Computed values

At the hybrid DFT (HSE06) level, O-vacancy defect near the interface of an amorphous ZrO2 film on amorphous Al2O3 (5.2 Å from interface 1 in a-Al2O3, coordinated by 3 Al) (remark: one site in one model; this method missed its lab check) shows an isotropic Al-27 hyperfine coupling of the atom with the most spin (charge state +1) of 397.7 MHz.
At the hybrid DFT (HSE06) level, the oxygen vacancy with 2 added hydrogen atoms near the interface of Al2O3 on As-terminated GaAs(001) (1.8 Å into amorphous Al2O3 from interface 1, the upper As-terminated GaAs(001) face against Al2O3) (remark: one site in one model; the passivant doesn't stay bonded at the defect; its depth differs with its charge; this method missed its lab check) shows an isotropic Al-27 hyperfine coupling of the atom with the most spin (charge state +1) of 343.1 MHz.